According to r²SCAN, Fe_Ni (site 2 of 2) in In₈CuAgNi₂ in P422, tetragonal (substitution level 1/4) has an electronic density of states near the Fermi level (within about 0.4 eV) of 0.427 states/eV per atom, a spin polarization near the Fermi level of -7.22 %, a total spin moment m_s of the cell of 3.14 μB and a largest local magnetic moment (spin contribution) of 2.845 μB.
According to PBEsol, a (110) slab of In₂CoSc₃ in P4/mmm, tetragonal (4.5-Å-thick slab) has an electronic density of states near the Fermi level (within about 0.2 eV) of 0.790 states/eV per atom and a largest local magnetic moment (spin contribution) of 0.000 μB.
At the LDA level, ScSbSe₂Te in Cm, monoclinic shows a directionally averaged hole effective mass (harmonic mean) of 0.420 m₀.
At the r²SCAN level, Zn_Cd in MnCd₂SbO₆ in C2/m, monoclinic (substitution level 1/8) (remark: not the ground state) shows a unit-cell parameter a of 9.529 Å, a b of 5.422 Å, a unit-cell edge length c of 5.259 Å, a ⟨d⟩ from the doped site to its 5 NNs of 2.136 Å and a lattice volume change on a per-atom basis of -0.918 %.